ordered Zn0.5Cd0.5Se in P4/mmm / HSE06 hybrid DFT / frequency of the lowest Γ-point optical mode (negative values denote imaginary frequencies) -82.04 cm-1
Nb4W in I4/m, +1.5% biaxial strain in the (001) plane / HSE06 hybrid DFT (remark: doubtful: the k-mesh, or the interpolation on it, may be too coarse) / frequency of the lowest Γ-point optical mode (negative values denote imaginary frequencies) 135.0 cm-1